Computed values

With r2SCAN+rVV10, we obtain for NaBr(100) [Fm-3m] grown on AgAlSe2(101) [I-42d], fit 3 a work of interfacial separation of 0.244 J m⁻², a shortest interatomic distance across the interface of 2.46 Å and an interface dipole barrier of -0.829 eV. Calculations on PbTe(111) [Fm-3m] grown on La2O2S(0001) [P-3m1] with r2SCAN+rVV10 yield a work of interfacial separation of 0.327 J m⁻², a shortest interatomic distance across the interface of 2.53 Å and an interface dipole barrier of 0.545 eV. With r2SCAN+rVV10, we obtain for GaP(110) [F-43m] grown on CeO2(110) [Fm-3m] a work of interfacial separation of 1.46 J m⁻², a shortest interatomic distance across the interface of 1.91 Å and an interface dipole barrier of 2.27 eV. With r2SCAN+rVV10, we obtain for Pt(100) [Fm-3m] grown on Y2BiO2(001) [I4/mmm], fit 2 a work of interfacial separation of 4.31 J m⁻², a shortest interatomic distance across the interface of 3.08 Å and a contact potential Vc of 1.77 eV. With r2SCAN+rVV10, we obtain for CuAl2(211) [I4/mcm] grown on TiPtSn(110) [F-43m] (remark: this method failed a lab check: work of separation) a work of interfacial separation of 2.57 J m⁻². Calculations on W(110) [Im-3m] grown on NbN(100) [Fm-3m], fit 2 with r2SCAN+rVV10 yield a work of interfacial separation of 3.67 J m⁻², a shortest interatomic distance across the interface of 2.20 Å and a contact potential Vc of 1.87 eV. With r2SCAN+rVV10, we obtain for Pm-3m MgAu(100) on Pna21 MgSiN2(100) (remark: this method failed a lab check: work of separation) a work of interfacial separation of 1.70 J m⁻². With r2SCAN+rVV10, we obtain for V(110) on Sr-ended SrHfO3(101) (orthorhombic perovskite structure) (remark: this method failed a lab check: a work of adhesion's change between two substrates) a work of separation (WoS) of 1.49 J m⁻², a metal–substrate work of adhesion Wa (not exceeding 2σ_metal) of 1.49 J m⁻² and a contact angle of 119 deg.